PBE0-D3(BJ)//ωB97X-D3(BJ) gives the pre-reactive complex for the protonolysis reaction Al(CH3O)F2 + CH3OH → Al(CH3O)2F + HF in the gas phase (singlet) (remark: not checked against measurements) an enthalpy change from the free reactants at 298 K of -123.5 kJ mol⁻¹.